{"formula": "Fm-3m KH(110) on P42/mnm SnO2(100)", "xc": "r2SCAN+rVV10 with HSE06 band edges", "valence offset (film less substrate) [eV]": 1.53, "conduction offset (film less substrate) [eV]": 3.18}
{"formula": "bismuth oxytelluride (112) [I4/mmm]/BaMg2As2 (10-11) [P-3m1] heterojunction", "xc": "r2SCAN+rVV10 with HSE06 band edges", "valence offset (film less substrate) [eV]": -0.178, "conduction offset (film less substrate) [eV]": -1.55}
{"formula": "lanthanum chromite (001) [Pnma]/aluminum phosphide (110) [F-43m] heterojunction", "xc": "r2SCAN+rVV10 with HSE06 band edges", "valence offset (film less substrate) [eV]": -1.77, "conduction offset (film less substrate) [eV]": 0.370}
{"formula": "gallium nitride (110) [F-43m]/calcium fluoride (110) [Fm-3m] heterojunction", "xc": "r2SCAN+rVV10 with HSE06 band edges", "valence offset (film less substrate) [eV]": 3.77, "conduction offset (film less substrate) [eV]": -2.72}
{"formula": "Fm-3m K2PtCl6(111) on P-3m1 ZrSe2(0001)", "xc": "r2SCAN+rVV10 with HSE06 band edges", "valence offset (film less substrate) [eV]": -1.59, "conduction offset (film less substrate) [eV]": 0.484}
{"formula": "gallium arsenide (110) [F-43m]/strontium telluride (100) [Fm-3m] heterojunction", "xc": "r2SCAN+rVV10 with HSE06 band edges", "valence offset (film less substrate) [eV]": 0.184, "conduction offset (film less substrate) [eV]": -0.708}
{"formula": "strontium fluoride (110) [Fm-3m]/ScAl3N4 (010) [Cm] [wurtzite (11-20)] heterojunction", "xc": "r2SCAN+rVV10 with HSE06 band edges", "valence offset (film less substrate) [eV]": -4.01, "conduction offset (film less substrate) [eV]": 0.0191}
{"formula": "P42/mnm TiO2(110) on I41/amd HfSiO4(100)", "xc": "r2SCAN+rVV10 with HSE06 band edges", "valence offset (film less substrate) [eV]": 1.60, "conduction offset (film less substrate) [eV]": -2.32}